Simulation summary

Compound	Space group	System	Functional	Result
lithium lutetium scandium telluride (Li2LuScTe4)	P-3m1, no. 164	-	r2SCAN+rVV10	volume 26.3 Å3/atom
VO2 (vanadium dioxide)	Pmn2_1, no. 31	-	r2SCAN+U	maximum local magnetic moment 0.82 μB; magnetization 0.39 T; energetic preference for ferromagnetism over the lowest-lying alternative ordering 3.7 meV per magnetic atom
NiIn2S4	Imma	-	r2SCAN+rVV10	maximum local magnetic moment 1.42 μB; magnetization 0.00 T; energetic preference for ferromagnetism over the lowest-lying alternative ordering -37 meV per magnetic atom
lithium manganese iron oxide (Li2Mn3Fe2O10)	Cm, no. 8	element: Fe	PBEsol+U+V (U and V by linear response)	DFT+U+V bandgap E_g (PBEsol functional) 1.43 eV